formula	space group	case	method	electron work function [eV]
SmSF	P4/nmm	(100) facet, 9.6 Å film	PBEsol	5.55